Computed values

* TlCuSe (space group P4/nmm): LDA shear modulus (Hill average) 9.00 GPa, Young's modulus (Hill average) 25.19 GPa, elastic constant C11 67.65 GPa, elastic constant C12 18.09 GPa, elastic constant C13 38.36 GPa, elastic constant C33 51.02 GPa
* ZrSi5Ge6 (space group C222): HSE calculated smallest direct gap 0.933 eV
* bismuth tantalum sulfide BiTaS<sub>4</sub> (space group C2/m): rev-vdW-DF2 volume 23.3 Å³/atom
* C<sub>26</sub>H<sub>10</sub>N<sub>4</sub>O<sub>4</sub> (space group P-1): HSE06+D3(BJ) (remark: doubtful: it includes the strain energy of another functional's geometry) energy of formation 0.08 eV/atom
* monoclinic Al4GaInSe6 (space group Cm, No. 8), +3.38% shear strain between [010] and [001]: DSH calculated band gap 2.80 eV
* HgPbSe2 (space group P-4m2): HSE calculated band gap 1.16 eV
* FeCo<sub>2</sub>Ga<sub>3</sub> intermetallic (space group P4/mmm), +2% biaxial strain parallel to (001): MVS (remark: doubtful: the cells may be in different spin or electronic states, so their differences needn't come from the stated change) density of states within about 0.2 eV of the Fermi level 0.795 states/eV per atom, spin polarisation near the Fermi level -37.30 %, largest spin moment on one atom 2.277 μB
* C<sub>12</sub>H<sub>4</sub>N<sub>2</sub>O<sub>2</sub> (space group P-1): rVV10 energy of formation 0.03 eV/atom